DFT results

PET-OMat-S (machine-learned potential) gives Ga3NAsSb (space group Imm2, orthorhombic) a formation energy per atom of 0.00 eV per atom.
DFT (r2SCAN) gives Nb3Ag2 (space group I4/mmm, tetragonal) a formation energy per atom of 0.11 eV per atom.
WC predicts that BaGa3 (space group P6_3/mmc, hexagonal) (remark: doubtful: it includes the strain energy of another functional's geometry) has a formation energy per atom of -0.40 eV per atom.
r2SCAN+rVV10 gives Ag2TeI6 (space group R-3, rhombohedral) a formation energy per atom of -0.46 eV per atom.